Within DFT (r2SCAN), Cr3Ir7 (C2/m) is found to have a root mean square Fermi velocity of 3.46 10⁵ m/s, an a-axis plasma frequency of 3.07 eV, a plasma energy along the b direction of 3.98 eV and an ω_p,c of 4.48 eV.
Fe3Co7 (C2/m) was studied in DFT (r2SCAN), where its root mean square Fermi velocity equals 5.58 10⁵ m/s, its a-axis plasma frequency equals 7.03 eV, its plasma energy along the b direction equals 7.05 eV and its ω_p,c equals 7.28 eV.
NiRhAl2 (P4/mmm) was studied in DFT (r2SCAN), where its root mean square Fermi velocity equals 5.97 10⁵ m/s, its a-axis plasma frequency equals 5.50 eV, its plasma energy along the b direction equals 5.50 eV and its ω_p,c equals 5.02 eV.
Within DFT (r2SCAN), VNi15Al4 (P4/m) is found to have a root mean square Fermi velocity of 1.96 10⁵ m/s, an a-axis plasma frequency of 2.32 eV, a plasma energy along the b direction of 2.32 eV and an ω_p,c of 2.76 eV.
Within DFT (r2SCAN), Mg2TiRh3 (Cmmm) is found to have a root mean square Fermi velocity of 5.97 10⁵ m/s, an a-axis plasma frequency of 4.51 eV, a plasma energy along the b direction of 4.41 eV and an ω_p,c of 4.35 eV.
CsCl-type IrGa (Pm-3m) was studied in DFT (r2SCAN), where its root mean square Fermi velocity equals 7.21 10⁵ m/s, its a-axis plasma frequency equals 4.84 eV, its plasma energy along the b direction equals 4.84 eV and its ω_p,c equals 4.84 eV.
Pr2Cu5Al5 (Pmmm) was studied in DFT (r2SCAN), where its root mean square Fermi velocity equals 4.31 10⁵ m/s, its a-axis plasma frequency equals 4.22 eV, its plasma energy along the b direction equals 3.64 eV and its ω_p,c equals 3.46 eV.
Within DFT (r2SCAN), TmNi2Ge2 (I4/mmm) is found to have a root mean square Fermi velocity of 5.04 10⁵ m/s, an a-axis plasma frequency of 4.51 eV, a plasma energy along the b direction of 4.51 eV and an ω_p,c of 5.94 eV.
NbRh7 (Fm-3m) was studied in DFT (r2SCAN), where its root mean square Fermi velocity equals 5.00 10⁵ m/s, its a-axis plasma frequency equals 6.53 eV, its plasma energy along the b direction equals 6.53 eV and its ω_p,c equals 6.53 eV.
Within DFT (r2SCAN), Y2Ni15Cu2 (R-3m) is found to have a root mean square Fermi velocity of 2.01 10⁵ m/s, an a-axis plasma frequency of 3.13 eV, a plasma energy along the b direction of 3.13 eV and an ω_p,c of 3.08 eV.
Within DFT (r2SCAN), Y2Cu2Sn (P4/mbm) is found to have a root mean square Fermi velocity of 4.84 10⁵ m/s, an a-axis plasma frequency of 2.80 eV, a plasma energy along the b direction of 2.80 eV and an ω_p,c of 5.53 eV.
FeIr3 (Pm-3m) was studied in DFT (r2SCAN), where its root mean square Fermi velocity equals 3.77 10⁵ m/s, its a-axis plasma frequency equals 5.08 eV, its plasma energy along the b direction equals 5.08 eV and its ω_p,c equals 5.08 eV.
Within DFT (r2SCAN), SrCaAl4 (F-43m) is found to have a root mean square Fermi velocity of 7.96 10⁵ m/s, an a-axis plasma frequency of 5.63 eV, a plasma energy along the b direction of 5.63 eV and an ω_p,c of 5.63 eV.
Within DFT (r2SCAN), ZrIrSi (Pnma) is found to have a root mean square Fermi velocity of 3.01 10⁵ m/s, an a-axis plasma frequency of 2.38 eV, a plasma energy along the b direction of 2.85 eV and an ω_p,c of 3.32 eV.
Within DFT (r2SCAN), Ti2Ni3Be (P6_3/mmc) is found to have a root mean square Fermi velocity of 2.46 10⁵ m/s, an a-axis plasma frequency of 3.21 eV, a plasma energy along the b direction of 3.21 eV and an ω_p,c of 4.28 eV.
YCu4Si2 (Cmmm) was studied in DFT (r2SCAN), where its root mean square Fermi velocity equals 8.75 10⁵ m/s, its a-axis plasma frequency equals 5.89 eV, its plasma energy along the b direction equals 6.72 eV and its ω_p,c equals 5.72 eV.
Within DFT (r2SCAN), VCuAl2 (P4/mmm) is found to have a root mean square Fermi velocity of 4.25 10⁵ m/s, an a-axis plasma frequency of 3.00 eV, a plasma energy along the b direction of 3.00 eV and an ω_p,c of 4.11 eV.
Within DFT (r2SCAN), NiIr3Si2 (P2_1/m) is found to have a root mean square Fermi velocity of 2.86 10⁵ m/s, an a-axis plasma frequency of 2.88 eV, a plasma energy along the b direction of 3.27 eV and an ω_p,c of 2.77 eV.
Fe2MnAl (I4/mmm) was studied in DFT (r2SCAN), where its root mean square Fermi velocity equals 1.91 10⁵ m/s, its a-axis plasma frequency equals 2.62 eV, its plasma energy along the b direction equals 2.62 eV and its ω_p,c equals 1.63 eV.
Nb2W3Mo2 (R-3m) was studied in DFT (r2SCAN), where its root mean square Fermi velocity equals 7.90 10⁵ m/s, its a-axis plasma frequency equals 6.67 eV, its plasma energy along the b direction equals 6.67 eV and its ω_p,c equals 6.18 eV.
Cu8Sn (I4/mmm) was studied in DFT (r2SCAN), where its root mean square Fermi velocity equals 9.67 10⁵ m/s, its a-axis plasma frequency equals 7.40 eV, its plasma energy along the b direction equals 7.40 eV and its ω_p,c equals 7.57 eV.
Ir3Si (I4/mcm) was studied in DFT (r2SCAN), where its root mean square Fermi velocity equals 2.33 10⁵ m/s, its a-axis plasma frequency equals 2.42 eV, its plasma energy along the b direction equals 2.42 eV and its ω_p,c equals 2.80 eV.
Within DFT (r2SCAN), Zr6Cu16Al7 (Fm-3m) is found to have a root mean square Fermi velocity of 2.43 10⁵ m/s, an a-axis plasma frequency of 2.07 eV, a plasma energy along the b direction of 2.07 eV and an ω_p,c of 2.07 eV.
Within DFT (r2SCAN), Ba2AgAl7 (P4mm) is found to have a root mean square Fermi velocity of 6.13 10⁵ m/s, an a-axis plasma frequency of 4.11 eV, a plasma energy along the b direction of 4.11 eV and an ω_p,c of 2.92 eV.